Simulation summary

## Pd3Bi [Pmma]
DFT-PBEsol results
D(E) averaged from about 0.4 eV below to about 0.4 eV above EF: 0.531 states/eV per atom

## monoclinic Ge8Si5C3 [Cm], P at the Si position (site 1 of 5), 1 out of 15
DFT-PBEsol results
D(E) averaged from about 0.4 eV below to about 0.4 eV above EF: 0.202 states/eV per atom

## tetragonal VCuZn6 [P4/mmm], neutral Zn-on-vanadium antisite defect, simulation box of 32 atoms
DFT-HSE06 results
D(E) averaged from about 0.4 eV below to about 0.4 eV above EF: 0.244 states/eV per atom
degree of spin polarisation around EF: 9.43 %
net magnetic moment of the simulation cell (spin only): 6.617 μ_B
largest single-site spin moment (m_max): 2.312 μ_B

## Pd2Au4In5Sn3 [P1]
DFT-PBEsol results
D(E) averaged from about 0.4 eV below to about 0.4 eV above EF: 0.363 states/eV per atom

## tetragonal titanium trialuminide [I4/mmm]
AM05 results
D(E) averaged from about 0.4 eV below to about 0.4 eV above EF: 0.389 states/eV per atom

## rhombohedral Y8SiTe3Se3 [R-3m], neutral Si self-interstitial, simulation box of 30 atoms
TM results
D(E) averaged from about 0.4 eV below to about 0.4 eV above EF: 0.423 states/eV per atom

## Ti3VWC5 [R3m], P substituting for C (site 4 of 5), 1 in 20
DFT-HSE06 results
D(E) averaged from about 0.4 eV below to about 0.4 eV above EF: 0.187 states/eV per atom

## orthorhombic Sr3Al2Si2 [Immm]
OFR2 results
D(E) averaged from about 0.4 eV below to about 0.4 eV above EF: 0.325 states/eV per atom

## trigonal RhAuSn2 [P-3m1], Ni at the Rh position, 1 out of 9
DFT-PBEsol results
D(E) averaged from about 0.4 eV below to about 0.4 eV above EF: 0.458 states/eV per atom

## V6PtIn [Pm-3], Pd substituting for Pt, 1 in 4
HSEsol results
D(E) averaged from about 0.4 eV below to about 0.4 eV above EF: 0.742 states/eV per atom

## tetragonal HfTi3N4 [I4/mmm]
DFT-PBEsol results
D(E) averaged from about 0.4 eV below to about 0.4 eV above EF: 0.420 states/eV per atom

## hexagonal Ti3SiGe2 [P63/mmc], Mn at the Ti position (next to 6 Ge), 1 out of 18
HISS results
D(E) averaged from about 0.4 eV below to about 0.4 eV above EF: 0.231 states/eV per atom
degree of spin polarisation around EF: 8.57 %
net magnetic moment of the simulation cell (spin only): 2.862 μ_B
largest single-site spin moment (m_max): 3.958 μ_B

## TaS2 [R-3m], Pt substituting for Ta, 12.5% Pt
optB88-vdW results
D(E) averaged from about 0.4 eV below to about 0.4 eV above EF: 0.483 states/eV per atom

## A15 Nb3Si [Pm-3n]
rev-vdW-DF2 results
D(E) averaged from about 0.4 eV below to about 0.4 eV above EF: 1.094 states/eV per atom

## Au6Cu5 [Immm], Cd substituting for Au (next to 5 Au and 6 Cu), 1 in 18
DFT-HSE06 results
D(E) averaged from about 0.4 eV below to about 0.4 eV above EF: 0.229 states/eV per atom

## tetragonal EuRu2P2 [I4/mmm]
DFT-HSE06 results
D(E) averaged from about 0.4 eV below to about 0.4 eV above EF: 0.277 states/eV per atom
degree of spin polarisation around EF: 18.41 %
largest single-site spin moment (m_max): 6.898 μ_B